| Formula | Space group | System | Theory | Bader charge of K (in the lowest state) [e] | Magnetic moment of K (in the lowest state) [μB] | Relaxation volume (in the lowest state) [Å³] | Shortest K-Pd distance (in the lowest state) [Å] | Shortest K-Si distance (in the lowest state) [Å] |
|---|---|---|---|---|---|---|---|---|
| Pd$_2$Si | P$\bar{6}$2m | vacancy-assisted potassium migration, substituting for Pd, as a complex with a vacant Pd site | r²SCAN | 0.69 | 0 | 13.9 | 2.89 | 3.03 |